Computed values

Crystal; Symmetry; Case; Method; Remark; Work function Φ [eV]
MnNi3; P63/mmc; (0001) surface, 8.1 Å film; HISS; -; 4.1
CN₂NbTi₂; I4mm, #107; (110) face, d_slab = 10.7 Å; r2SCAN+SOC; -; 3.1
CN₃Zr₄; P4/mmm, #123; (110) face, d_slab = 4.6 Å; MVS; -; 2.2
CuH₂Ti₂; I4/mmm, #139; (100) face, d_slab = 6.2 Å; optB88-vdW; -; 4.2
IrNiSb₂Sr; -; thin (100)-oriented layer, ca. 11 Å thick, in the ordered crystal's own setting, outermost Ir sites occupied by Rh; PBEsol; -; 4.0
TaSn2; Fddd; (010) surface, 9.8 Å film; LDA; -; 4.0
Au₄BiPd₅; P4/mmm, #123; (110) face, d_slab = 7.1 Å; HISS; doubtful: the cells may differ in a second way, such as a distortion that only some of them made, so their differences needn't come from the stated change; 5.0
CaAg3Ga3; P21/m; (010) surface, 8.7 Å film; HSE06; -; 3.8
BaNbRhAs2; I-4m2; (100) surface, 8.2 Å film; r2SCAN+SOC; -; 3.8
TaWCr2; Fm-3m; (110) surface, 6.4 Å film; HSE06; -; 4.9
Au₂Ba; I4₁/amd, #141; (100) face, d_slab = 8.9 Å; r2SCAN+SOC; -; 3.0
AuGaMg₆; -; thin (100)-oriented layer, ~7 Å thick ({110} of the parent tetragonal lattice); HSE06; -; 3.8
Mg4In3Ga; P4/mmm; (110) surface, 6.8 Å film; r2SCAN; -; 4.0
Ta₆Zn₇; R-3m, #166; (10-11) face, d_slab = 12.8 Å; HISS; -; 4.1
NiTa₈; I4/mmm, #139; (110) face, d_slab = 13.5 Å; r2SCAN; -; 4.9
Mg₄MnPd₅; P4/mmm, #123; (110) face, d_slab = 8.5 Å; PBEsol; not the ground state; 4.1
C₂Hf₂N₃Zr₃; I4/mmm, #139; (110) face, d_slab = 6.9 Å; HSE12s; -; 2.5
orthorhombic nickel germanide; Pnma, #62; (110) face, d_slab = 4.3 Å; r2SCAN; -; 4.9
CaGa₃Rh; I4mm, #107; (100) face, d_slab = 12.6 Å; optB88-vdW; doubtful: the cell's symmetry or starting geometry may have kept it from a lower structure; 3.7
NiSe₆Ta₂; -; Bi-on-Se substitution (site 2 of 3) in a sheet, substitution level 1/18; PBEsol; doubtful; 4.8
CrCu₈; I4/mmm, #139; (100) face, d_slab = 7.6 Å; HISS; -; 4.3
BiSe₅Y₆; C2/m, #12; (010) face, d_slab = 18.4 Å; HISS; -; 2.7
Au₂BaMgZn₂; P-3m1, #164; (10-10) face, d_slab = 11.7 Å; r2SCAN; -; 4.0
C₂HfTi₂; R-3m, #166; (11-20) face, d_slab = 9.4 Å; PBEsol; -; 3.3
C₃CrMoW; P3m1, #156; (11-20) face, d_slab = 7.1 Å; PBEsol; -; 4.5
HfRhSi; Pnma; (010) surface, 7.8 Å film; MS0; -; 4.4
Pt3Cu4Al; R3m; (11-20) surface, 6.8 Å film; vdW-DF3-opt1; -; 5.0
NiSi₂Ti; -; thin (100)-oriented layer, ca. 11 Å thick, in the ordered crystal's own setting, outermost Ti sites occupied by Zr; rev-vdW-DF2; -; 4.4
AlCuPdZn; P4mm, #99; (110) face, d_slab = 10.7 Å; r2SCAN; -; 4.7
AuNb₈; I4/mmm, #139; (100) face, d_slab = 4.8 Å; r2SCAN; -; 3.6
TaMoN2; P-3m1; (11-20) surface, 5.7 Å film; PBEsol; -; 3.8
N₄TaTi₄; I4/m, #87; (100) face, d_slab = 6.6 Å; HISS; -; 2.8